DFT results

Within PBEsol, GdSnN (space group No. 129) (2 GPa) is found to have a lattice constant a of 4.015 Å, a lattice constant c of 7.595 Å, a density of 7.865 g/cm³, a mean distance to the nearest neighbour of 2.524 Å, a shortest distance from Sn to its first shell of neighbours of 3.117 Å and a longest distance from Sn to its first shell of neighbours of 3.117 Å.